DFT results

When Sc$_2$MnO$_4$ in Fd$\bar{3}$m is calculated with r2SCAN+U, the bulk modulus K is 157 GPa. We ran r2SCAN+rVV10 on IrIn6Bi2 in Amm2 and found that its bulk modulus K is 64 GPa. We ran r2SCAN+rVV10 on PtPdTe$_4$ in P2/m and found that its bulk modulus K is 59 GPa. We ran r2SCAN on PtRh$_2$Ge$_4$ in C2/m and found that its bulk modulus K is 143 GPa.